Simulation summary

Crystal	Space group	Theory	Photon energy at which the direct absorption coefficient reaches 1 μm⁻¹ [eV]	Calculated onset–gap separation (E$_{onset}$ − E$_{gap}$) [eV]	Photon energy at which the direct absorption coefficient reaches 10 μm⁻¹ [eV]	Optical absorption coefficient for vertical transitions at a wavelength of 589 nm [per μm]	Ideal solar conversion efficiency of a 0.5 micron thick PV cell without phonon-assisted absorption [%]
RbMgCrCl$_6$	P312, #149	r²SCAN+U+rVV10 shifted to the HSE06 gap	4.22	0.06	4.34	0.00	0.0
C$_{10}$H$_{15}$N$_3$O$_4$	Pc, #7	r²SCAN+rVV10 shifted to the HSE06 gap	2.83	0.22	2.83	0.00	4.8